Computed values

V2W3N5 in P-6m2
functional: PBEsol
K_0: 381 GPa